According to RPBE//rev-vdW-DF2, *BH₃ → *BH₂ + *H on Mo(110) predosed with oxygen to 8.0 atoms nm⁻² (1.12 nm² of surface per periodic cell) (remark: not checked against measurements; the layer rearranges into a higher form than its reference, and a lower one may exist) has a ΔE of reaction with adsorbates at infinite separation of -0.12 eV.
According to r²SCAN, the coincidence interface of C54 TiSi2(001) with bcc Ta(110) (matched at 6:15 surface cells, rotated by 10.7°, Ta strained by 1.6% and 0.2%, with a the shortest axis and c the longest) (remark: an idealized interface) has a shortest Si-Ta distance across the interface of 2.52 Å and a shortest Ti-Ta distance across the interface of 2.63 Å.
According to transition-state theory on rev-vdW-DF2//r²SCAN+rVV10, the reaction [C5H7O2]* + Mo(cht)(CO)3 → [C5H7O2]Mo(cht)(CO)2* + CO (Mo(cht)(CO)3 = tricarbonyl(cycloheptatriene)molybdenum) at a full inhibitor layer of acetylacetone (enol) (bound by Hacac → C5H7O2* + ½ H2; 2.7 per nm²) on clean (110) facet of W (10 Pa gas pressure, 1.48 nm² cell) (remark: not checked against measurements; a spectator ligand has slipped on or left its metal; from a constrained structure, not a true saddle; the product can fall back, so it assumes a further step that takes 1 s; with estimated vibrations) has a log10(net TOF / s⁻¹) at 150 °C, without competing reactions of -27.4, a log10(net TOF / s⁻¹) at 250 °C, without competing reactions of -23.1 and a log10(net TOF / s⁻¹) at 350 °C, without competing reactions of -20.1.
At the rev-vdW-DF2 level, an ordered monolayer of the alcohol C12H26O (R-OH → RO* + H*, R = dodecyl, H* on a surface anion) on bare monoclinic ZrO2(-111) (2.25 molecules per nm², 1 per cell) (remark: this kind of calculation missed its lab check; such tilts were far too large) shows a chain tilt angle from the surface normal of 67 degrees.
At the HSE level, V_O defect in the interface region of a-HfO₂ on a-In₃GaZn₂O₈ (d = 0.4 Å from interface 1 into a-HfO₂, first shell 2 Hf / 1 In / 1 Zn) (remark: one site in one model; shallow levels aren't counted; includes a wider rearrangement of the stack; a lower structure may be missing) shows a preferred charge state for a Fermi level at the valence band top of amorphous In₃GaZn₂O₈ of 2 e and an equilibrium defect charge in the n-type limit, EF = EC of amorphous In₃GaZn₂O₈ of 0.00 e.
According to rev-vdW-DF2 on r²SCAN+rVV10 geometries, In adatom on free-standing single-layer 1H-MoS₂ containing three empty S columns about one ring (remark: the same calculation in r2SCAN+rVV10 missed its lab check) has an E_bind at the most favourable binding site, free-atom reference, positive when bound of 3.40 eV, a transition-state energy for penetration relative to the free atom of -0.97 eV, an energy change from an adatom on the pristine sheet to the most stable site of -2.12 eV and an energy at the through-sheet saddle point with respect to an adatom on the defect-free sheet of 0.30 eV.
According to HSE, missing O atom with H added, near the boundary of amorphous Al₂O₃ on amorphous In₃GaZn₂O₈ (a-Al₂O₃ side of interface 2, d = 0.4 Å) (remark: one site in one model; a nearby site is lower; a lower state of another sort isn't counted; includes a wider rearrangement of the stack; a lower structure may be missing; the passivant doesn't stay bonded at the defect; not checked against measurements) has a hydrogen binding energy (positive when bound, relative to the free atom) for a charge-conserving reaction at q = +2 of 1.49 eV.
According to rev-vdW-DF2//r²SCAN+rVV10, adsorbed FNO on alpha-cristobalite SiO₂(101), 4.9 single SiOH/nm² (0.61 intact molecules per nm²) (remark: the same calculation in r2SCAN+rVV10 missed its lab check) has an Ead (negative values indicate attraction to the surface) of -0.46 eV.
According to ωB97M-V//ωB97X-D3(BJ), the gas-phase reaction HF + cyclo[OSiH2OSiH2OSiH2] → HOSiH2OSiH2OSiH2F (second reactant: a molecular model of a siloxane ring of three Si; surface modeled: silica) has a quantum tunnelling correction factor at 100 °C from the Eckart model for the highest transition state of 1.3, a quantum tunnelling correction factor at 200 °C from the Eckart model for the highest transition state of 1.2, a quantum tunnelling correction factor at 300 °C from the Eckart model for the highest transition state of 1.1 and a quantum tunnelling correction factor at 400 °C from the Eckart model for the highest transition state of 1.1.
At the HSE level, substitutional Re on the Hf site in monoclinic hafnium oxide [P2₁/c] (spin-polarized, total moment 2 μB at charge state +1 and 3 μB at charge state 0) (remark: a lower electronic state was found; the host also self-traps holes; such barriers missed their lab check, and real ones can be far lower) shows a ΔEb for h⁺ capture (Marcus), initial charge state 0 of 0.32 eV.
According to RPBE at r²SCAN's lattice, an O interstitial defect in diamond (carbon) (charge 0, C2 symmetry, local vibrational mode: the 2nd highest of 2 found about its light atoms, mostly of atoms other than the defect's O) has a vibrational frequency in the harmonic approximation of 1447 1/cm.
At the r²SCAN + SOC + Boltzmann transport with a constant relaxation time level, TiAs [P63/mmc] (r2SCAN structure) (remark: the same calculation in r2SCAN missed its lab check on Hall coefficients for a constant mean free path) shows an initial slope dρ_H/dB of the ordinary Hall resistivity for B ∥ a at 295 K (negative if electron-like) of -1.20 ×10⁻¹⁰ m³/C, a low-field ordinary Hall coefficient RH at 295 K for B ∥ c of -1.43 ×10⁻¹⁰ m³/C and an ordinary Hall effect (OHE) coefficient averaged over orientations at 295 K (weak field, negative for electrons) of -1.28 ×10⁻¹⁰ m³/C.
At the scalar-relativistic r²SCAN level, an isolated neutral Cu–Nb atom pair (putative electronic ground state) shows a splitting between the two lowest-energy electron configurations found (R = 0.3 Å) of 0.79 eV, a splitting between the two lowest-energy electron configurations found (R = 0.35 Å) of 0.49 eV, a splitting between the two lowest-energy electron configurations found (R = 0.4 Å) of 0.03 eV, a splitting between the two lowest-energy electron configurations found (R = 0.45 Å) of 0.96 eV, a splitting between the two lowest-energy electron configurations found (R = 0.6 Å) of 0.73 eV and a splitting between the two lowest-energy electron configurations found (R = 1.1 Å) of 0.98 eV.
According to a mean-field microkinetic model on RPBE//rev-vdW-DF2 (worse than guessing on published processes), thermal ALD of Rh on Rh(111) from Rh(Me-amd)(CO)2, then O2, then NH3 (doses: 10 Pa for 2 s then 100 Pa for 10 s then 100 Pa for 10 s, with 5 s purges, Me-amd: N,N'-dimethylacetamidinate) (remark: this model missed its lab check; the model has no sink for the precursor's carbon, so any that stays limits growth; unlimited, CVD-like growth from an endless supply of gas, with solid C favoured; the outcome rests on a by-product's vapour pressure, which is very unsure) has a net Rh GPC at 400 °C of 34 atoms/nm².
According to HSE06-D3(BJ)//r²SCAN+rVV10, the reaction Y(acac)2* + F* + Sn(acac)2(g) → Y(acac)3* + SnF(acac)(g) at a top Y atom (originally bonded to 8 F) on (010) facet of YF₃ (simulation cell with a 1.66 nm² cross-section parallel to the surface) (remark: not checked against measurements; a state may be metastable) has a reaction energy of ligand uptake of 0.25 eV.
At the DFT-LDA level, perovskite-structured SrSnO₃ (single-domain Pnma film, (001) epitaxy, isotropic in-plane strain +2%, pseudocubic b ≥ a, lattice vectors held fixed, 0 K) (remark: not checked against measurements) shows an isotropic average of the static dielectric tensor of 17.1, an out-of-plane static dielectric constant of 16.0, a zero-frequency relative permittivity along a of 17.7, a b-axis static k value of 17.7 and a static permittivity εc of 16.0.
According to B2GP-PLYP-D3(BJ)//ωB97X-D3(BJ), the gas-phase dissociative ionization e⁻ + BiPh2 → BiPh⁺ + Ph + 2 e⁻ (remark: not checked against measurements) has a thermochemical threshold at 0 K of 9.47 eV.
According to rev-vdW-DF2//r²SCAN+rVV10, the reaction Hf(NEtMe)4 → Hf(NEtMe)3* + NEtMe* (Hf(NEtMe)4 = tetrakis(ethylmethylamido)hafnium) on clean (0001) facet of Ru (cell footprint 1.01 nm²) (remark: not checked against measurements) has a ΔE, separated reactants → adsorbed products of -2.42 eV.
According to ωB97M-V/SMD//B3LYP-D4, the fourth transition state in the aqueous oxidation of the Ge-Si bond of Ge(OH)3-SiH3 (a cluster model of SiGe) by peracetic acid (3 further explicit waters, etchant at 1 mol/L, multistep oxidation; at this point: Ge-O forms, O-O breaks and H transfer) has a Wiberg index of the scissile Ge–Si bond to the leaving group of 0.13, an IAO charge on the central Ge atom of 0.97 e, an IAO partial charge of the leaving silicon atom of 0.95 e and a Wiberg bond order (WBO) of the forming germanium–oxygen bond of 0.23.
At the transition-state theory on HSE06-D3(BJ)//r²SCAN+rVV10 level, dichlorobis(cyclopentadienyl)hafnium adsorbed on amorphous Al2O3 with 7.2 OH per nm² (1.11 nm² cell) (remark: not checked against measurements; one patch of a glass that a learned potential made; the slab has a lower form) shows an Arrhenius desorption activation energy of the intact molecule at 250 °C of 1.41 eV, a log10 of the rate coefficient for molecular desorption in s⁻¹ at 150 °C of 1.7, a log10 of the rate coefficient for molecular desorption in s⁻¹ at 250 °C of 4.9, a log10 of the rate coefficient for molecular desorption in s⁻¹ at 350 °C of 7.1 and a log10 of the rate coefficient for molecular desorption in s⁻¹ at 450 °C of 8.6.
According to harmonic transition-state theory on rev-vdW-DF2, CHOH* dissociation into HCO* and H* on the Si-terminated C49-TiSi₂(021) surface (a < c < b) (remark: this method missed its lab check on barriers) has a log10(kf/s⁻¹) at 200 °C of 11.1, a log10(kf/s⁻¹) at 300 °C of 11.5, a log10(kf/s⁻¹) at 400 °C of 11.8 and a base-10 logarithm of the per-site reverse rate constant in s⁻¹ at 300 °C and unit coverages of 4.6.
At the r²SCAN-D4//ωB97X-D3(BJ) level, the gas-phase dissociative electron attachment e⁻ + B(SiMe3)Cl2 → B(SiMe3)Cl⁻ + Cl (remark: not checked against measurements; a ground state's spin is unsure) shows a thermochemical threshold at 0 K of 4.16 eV.
According to detailed balance with unit sticking on r²SCAN+rVV10//rev-vdW-DF2, CH₃CCC(CH₃)O on Co/Si-terminated CoSi₂(110) (remark: the same calculation in rev-vdW-DF2 missed its lab check on binding energies) has a log10 of the rate constant for desorption in s⁻¹ at 200 °C of -15.7, a log10 of the rate constant for desorption in s⁻¹ at 300 °C of -9.4 and a log10 of the rate constant for desorption in s⁻¹ at 400 °C of -5.1.
At the ωB97M-V//ωB97X-D3(BJ) level, gaseous Co(NO)(N2) (name: (dinitrogen)(nitrosyl)cobalt) (remark: not checked against measurements; spin-contaminated) shows an adiabatic electron affinity of 1.14 eV.